Simulation summary

ωB97X-D3(BJ) gives the gas-phase protolysis Pt(CH3)3Cp + CH3OH → Pt(CH3O)(CH3)2Cp + CH4 a first reactant's reacting Pt–C bond length of 2.05 Å, a Mayer bond order in reactant 1 of the Pt–C bond involved in the reaction of 0.94, a net charge on the Pt atom in reactant 1 by Hirshfeld partitioning of 0.49 e, a reacting H-O bond distance in reactant 2 of 0.96 Å and a Mayer bond order in reactant 2 of the H–O bond involved in the reaction of 0.98.
HSE06 (relaxed in HSE06) predicts that H_i defect in amorphous In-Ga-Zn oxide, cation ratio In:Ga:Zn = 3:1:2 (averaged across sites) (remark: a learned potential made the glass; not checked against measurements; in r2SCAN it would probably ionise first at some sites) has an easiest single-hop barrier for hydrogen migration among the metal cations, charge state -1 of 0.83 eV.
PBEsol on r2SCAN geometries gives Cd on In's site at the intrinsic stacking fault on (111) in indium(III) phosphide (F4̄3m, No. 216) (q = -1) (remark: not checked against measurements) a dopant segregation energy at the site closest to the fault plane, taken from the side of the polar fault with the lower dopant energy, negative values meaning segregation is favored of 0.025 eV and a dopant segregation energy at the most favorable site near the fault, taken from the side of the polar fault with the lower dopant energy, negative values meaning segregation is favored of 0.006 eV.
HSE06 on r2SCAN geometries predicts that a Ga atom (bonded to 5 O at 1.86 to 2.00 Å) in amorphous oxide of In and Ga in the atomic ratio 1:1 (defect-free, melt-quenched sample 2) (remark: such values missed their lab check; a learned potential made the glass) has a ⁷¹Ga quadrupolar coupling constant C_Q of 19.9 MHz.
rev-vdW-DF2//r2SCAN+rVV10 predicts that MoCl5 adsorbed on a full inhibitor layer of butylphosphonic acid (bound by BuPO3H2 + OH* → PC4H10O3* + H2O; 3.4 per nm²), less one molecule per cell, on a-TiO₂ (4.1 OH/nm²) (A = 1.46 nm² per cell) (remark: not checked against measurements; one patch of a glass that a learned potential made; the reference layer relaxed to a lower form) has a molecular ΔE_ads (negative for binding) of -1.08 eV.
transition-state theory on optB88-vdW//r2SCAN+rVV10 predicts that the reaction PhSH → SH* + C6H5* (PhSH = benzenethiol) on bare TiN(100) slab (1.16 nm² supercell, gas pressure 10 Pa) (remark: r2SCAN+rVV10 missed its lab check on sticking probabilities; with estimated vibrations) has a decadic logarithm of the rate coefficient in s⁻¹ for reaction out of the adsorbed state at 250 °C of 5.5.
rev-vdW-DF2 gives Pt(111) bearing a Cp adlayer (in-plane cell area 1.69 nm²) (remark: not checked against measurements; a forced packing, past saturation) an average formation energy per adsorbed species at 4.7 per square nanometre, relative to CH₄ and H₂ in the gas phase of 5.63 eV.
B2GP-PLYP-D3(BJ)//ωB97X-D3(BJ) gives the gas-phase dissociation GaCl(AsH3) → GaCl + AsH3 (remark: not checked against measurements) a D_0 of 0.16 eV.
HSE06 gives Au on Si's site next to interstitial O in diamond cubic Si (Fd-3m) (charge 0, spin 1/2, about Cs symmetry, nucleus: Si with 4 Si at 2.36 Å, 3.83 Å from the atom with the most spin, mean of 2 alike) (remark: the isotropic part lacks core polarization) a smallest-magnitude principal value of the ²⁹Si hyperfine tensor of -18.3 MHz, a ²⁹Si hyperfine parameter A_2 (principal values ordered by magnitude) of -19.0 MHz and a largest-magnitude principal component of A(²⁹Si) of -32.1 MHz.
transition-state theory on r2SCAN+rVV10 gives the reaction C4H9* + H2O → C4H10 + OH* at a full inhibitor layer of butanethiol (bound by BuSH → C4H9* + S* + ½ H2; 2.7 per nm²) on clean (110) facet of W (1.48 nm² supercell, gas pressure 10 Pa) (remark: this method missed its lab check on layers' densities and losses; includes a rearrangement of the surface; the loss may only thin the layer) a log10 of the net rate per site in s⁻¹ at 150 °C, for this reaction in the absence of competing ones of -4.2, a log10 of the net rate per site in s⁻¹ at 250 °C, for this reaction in the absence of competing ones of -3.1, a log10 of the net rate per site in s⁻¹ at 350 °C, for this reaction in the absence of competing ones of -2.4 and a log10 of the net rate per site in s⁻¹ at 450 °C, for this reaction in the absence of competing ones of -1.8.
transition-state theory on r2SCAN+rVV10 predicts that the reaction [C4H10O3Si]H* + Ru(EtCp)2 → [C4H10O3Si]Ru(EtCp)* + EtCpH (Ru(EtCp)2 = bis(ethylcyclopentadienyl)ruthenium) at a full inhibitor layer of butyltrihydroxysilane (bound by Si(nBu)(OH)3 → SiC4H11O3* + H*; 2.8 per nm²) on methylated amorphous SiO₂ with 2.8 × 10¹⁴ Si-CH₃/cm² and 1.4 × 10¹⁴ OH/cm² (SiOCH model) (1.45 nm² supercell, gas pressure 10 Pa) (remark: not checked against measurements; one patch of a glass that a learned potential made; the slab may have a lower form; with estimated vibrations) has an Arrhenius activation energy referenced to the adsorbed state at 250 °C of 2.27 eV, a log10 of the prefactor of the reaction from the adsorbed state in s⁻¹ at 250 °C of 13.2, a decadic logarithm of the rate coefficient in s⁻¹ for reaction out of the adsorbed state at 250 °C of -8.7, a log10(k_rev/s⁻¹) at 250 °C of 5.1, an Arrhenius activation energy of the gaseous product's desorption step, 250 °C of 1.45 eV and a base-10 logarithm of the Arrhenius A factor for release of the gaseous product from the surface, in s⁻¹, at 250 °C of 19.2.
r2SCAN+rVV10 predicts that a 6-atom Ti cluster on a free monolayer of MoS2, with one top S in 16 missing (unreacted with the surface) (remark: this method missed its lab check; rests on an intact structure that is metastable against reacting with the surface; the flat form isn't level) has an energy of the heaped or upright form less the flat-lying form of 0.09 eV.